First-principles data

According to rev-vdW-DF2, CH₃C(C)C(C)CH₃* → CH₃C(C)CCH₃* + C* on Ru(0001) (remark: this method missed its lab check) has an activation barrier from the adsorbed reactant of 1.28 eV.

At the r2SCAN+rVV10//rev-vdW-DF2 level, the surface reaction CHCHO_ads → HCO_ads + CH_ads over Mo(111) (remark: the same calculation in rev-vdW-DF2 missed its lab check) shows an activation barrier from the adsorbed reactant of 0.70 eV.

According to r2SCAN+rVV10//rev-vdW-DF2, the reaction AlH2F* → AlHF* + H* on Rh(111) (remark: the same calculation in rev-vdW-DF2 missed its lab check; a bond is so stretched that an adsorbate may be little more than its pieces; the slab's lower magnetic state isn't used) has an activation barrier from the adsorbed reactant of 0.04 eV.

According to optB88-vdW//rev-vdW-DF2, dissociation of adsorbed BBB into B2* and B* on Si-terminated t-MoSi₂(112) (tetragonal) (remark: the same calculation in rev-vdW-DF2 missed its lab check; the saddle has no imaginary mode on a rigid slab; the surface itself rearranges; the barrier may be too low, as DFT didn't follow the whole path) has an activation barrier from the adsorbed reactant of 1.00 eV.

At the rev-vdW-DF2 level, the dissociation of adsorbed Ta(NH)Cl₄ to adsorbed TaCl₄ and NH on N-terminated ε-TaN(101̄1) (remark: this method missed its lab check; a bond is so stretched that an adsorbate may be little more than its pieces; the barrier may be far too high, as the path may not begin at the reactant's lowest pose) shows an activation barrier from the adsorbed reactant of 1.45 eV.

At the r2SCAN+rVV10//rev-vdW-DF2 level, the reaction IrCl3* → IrCl2* + Cl* on Ir(111) (remark: the same calculation in rev-vdW-DF2 missed its lab check; it probably has a faster way to split) shows an activation barrier from the adsorbed reactant of 0.34 eV and an energy of the transition state relative to the gas-phase reactant of -4.66 eV.